Calculated properties

With r2SCAN, we obtain for CoNiFe6 in Cmmm a ΔHf of -0.06 eV per atom.
Calculations on W3ZrS6Te2 in Imm2 (under uniaxial strain of +2% in the [001] direction, other dimensions fixed) with r2SCAN+D3(BJ) yield a computed E_gap of 0.00 eV.
With PET-OMat-S (machine-learned potential), we obtain for Ba3CoNb2O9 in P-3m1 a stiffness matrix element C44 of 51.89 GPa, a Voigt-Reuss-Hill Poisson ratio ν_VRH of 0.291, a longitudinal acoustic velocity (polycrystalline average) of 5.815 km/s, a speed of sound (shear waves, polycrystal) of 3.157 km/s and an elastic Debye temperature θD of 432.6 K.
Calculations on Mn5CoNi in R3m with PET-OMat-S (machine-learned potential) yield a ΔHf of 0.02 eV per atom.